Pd2Ag5 intermetallic (space group C2/m, no. 12), neutral missing Pd atom (V_Pd), 28-atom supercell; optB88-vdW; electronic DOS in a window of about ±0.4 eV centered on the Fermi energy 0.282 states/eV per atom
Mg3Ga2Al intermetallic (space group Ibam, no. 72); DFT-PBEsol; electronic DOS in a window of about ±0.4 eV centered on the Fermi energy 0.324 states/eV per atom
hafnium indium nitride (Hf2InN) (space group P63/mmc, no. 194), neutral In self-interstitial (In_i), 32-atom supercell; r2SCAN+SOC; electronic DOS in a window of about ±0.4 eV centered on the Fermi energy 0.331 states/eV per atom
Ti5Mo (space group P-1), neutral Mo vacancy, 36-atom cell; DFT-r2SCAN; electronic DOS in a window of about ±0.4 eV centered on the Fermi energy 1.242 states/eV per atom
Ga4PSb3 (space group P-43m, no. 215); PBEsol+D3(BJ); electronic DOS in a window of about ±0.4 eV centered on the Fermi energy 0.046 states/eV per atom
Ti2MoAl5 intermetallic (space group P4/mmm, no. 123), Hf at the Ti position (Hf_Ti) (site 2 of 2), on 1 of 8 sublattice sites; DFT-r2SCAN; electronic DOS in a window of about ±0.4 eV centered on the Fermi energy 0.610 states/eV per atom
RhCu2Zn5 intermetallic (space group C2/m, no. 12), neutral Rh antisite on the Zn site (Rh_Zn) (next to 4 Cu, 2 Rh and 6 Zn), 32-atom supercell; DFT (LDA); electronic DOS in a window of about ±0.4 eV centered on the Fermi energy 0.313 states/eV per atom
Ba2Ag3ZnAl4 intermetallic (space group P-4m2, no. 115), neutral missing Ba atom (V_Ba), 40-atom supercell; DFT-PBEsol; electronic DOS in a window of about ±0.4 eV centered on the Fermi energy 0.602 states/eV per atom
calcium silver germanide (CaAg2Ge2) (space group I4/mmm, no. 139), neutral Ge antisite on the Ag site (Ge_Ag), 25-atom supercell; DFT-r2SCAN; electronic DOS in a window of about ±0.4 eV centered on the Fermi energy 0.255 states/eV per atom
Mg3Pd2AuGa3 intermetallic (space group P-62m, no. 189), In at the Mg position (In_Mg), on 1 of 9 sublattice sites; HSE03 (remark: doubtful); electronic DOS in a window of about ±0.4 eV centered on the Fermi energy 0.247 states/eV per atom
Hf2Nb2CN2 (space group Imm2), neutral N vacancy (site 1 of 2), 35-atom cell; DFT-PBEsol; electronic DOS in a window of about ±0.4 eV centered on the Fermi energy 0.418 states/eV per atom
TaNb2C3 (space group C2/m), O substituting for C (site 1 of 2), 1 in 18; DFT-HSE06; electronic DOS in a window of about ±0.4 eV centered on the Fermi energy 0.268 states/eV per atom
ScAu5 intermetallic (space group P-62m, no. 189); DFT-PBEsol; electronic DOS in a window of about ±0.4 eV centered on the Fermi energy 0.492 states/eV per atom
manganese cobalt germanide (MnCoGe) (space group P63/mmc, no. 194), Ru at the Co position (Ru_Co), on 1 of 12 sublattice sites; DFT-PBEsol; electronic DOS in a window of about ±0.4 eV centered on the Fermi energy 0.776 states/eV per atom; spin polarization near E_F -10.26 %; net spin magnetisation per cell 34.72 μB; largest local magnetic moment (spin contribution) 2.537 μB
FeCo5Pt6 (space group P4/mmm), Mn substituting for Co (site 2 of 3), 10% Mn; DFT-PBEsol; electronic DOS in a window of about ±0.4 eV centered on the Fermi energy 1.130 states/eV per atom; spin polarization near E_F -42.18 %; net spin magnetisation per cell 29.66 μB; largest local magnetic moment (spin contribution) 3.354 μB
CaAgPb2 (space group P4/nmm); DFT-HSE06; electronic DOS in a window of about ±0.4 eV centered on the Fermi energy 0.395 states/eV per atom
CaPtAl intermetallic (space group Pbcm, no. 57); DFT-r2SCAN; electronic DOS in a window of about ±0.4 eV centered on the Fermi energy 0.419 states/eV per atom
Rh6Al6Si2Ge (space group R-3, no. 148); r2SCAN+D3(BJ)-ATM; electronic DOS in a window of about ±0.4 eV centered on the Fermi energy 0.374 states/eV per atom
Sr5Mg4Zn intermetallic (space group P4/mmm, no. 123), Al at the Zn position (Al_Zn), on 1 of 4 sublattice sites; DFT-r2SCAN; electronic DOS in a window of about ±0.4 eV centered on the Fermi energy 0.805 states/eV per atom
strontium nickel oxide (SrNi4O8) (space group R-3m, no. 166), N at the Ni position (N_Ni) (site 1 of 2), with 25% nitrogen; DFT-PBEsol; electronic DOS in a window of about ±0.4 eV centered on the Fermi energy 0.418 states/eV per atom; spin polarization near E_F 33.22 %; net spin magnetisation per cell 3 μB; largest local magnetic moment (spin contribution) 1.597 μB
strontium rhodium tin arsenide (SrRh6Sn3As) (space group P-6m2, no. 187), neutral missing Rh atom (V_Rh) (11-fold site), 33-atom supercell; DFT-HSE06; electronic DOS in a window of about ±0.4 eV centered on the Fermi energy 0.321 states/eV per atom
Hf2TaNbO8 (space group Cmm2); HSE12; electronic DOS in a window of about ±0.4 eV centered on the Fermi energy 0.286 states/eV per atom
LaCu2Sb2Se2O4 (space group I4/mmm, no. 139), Au at the Cu position (Au_Cu), on 1 of 8 sublattice sites; DFT-r2SCAN; electronic DOS in a window of about ±0.4 eV centered on the Fermi energy 0.256 states/eV per atom
Sn2GeSi3C2 (space group Pm, no. 6); DFT-HSE06; electronic DOS in a window of about ±0.4 eV centered on the Fermi energy 0.110 states/eV per atom